## Ag4O3 in No. 141
WC results
remark: doubtful: it includes the strain energy of another functional's geometry
E_form: -0.13 eV atom⁻¹

## VOCl in No. 12
r2SCAN+D3(BJ) results
E_form: -2.10 eV atom⁻¹
expt.: VOCl (Pmmn): formation enthalpy = -600 kJ/mol, or -2.07 eV/atom (298.15 K)

## Cd4Zn2Se5Te in No. 156
PBEsol results
E_form: -0.52 eV atom⁻¹

## TiWC in No. 8
LAK results
E_form: -0.47 eV atom⁻¹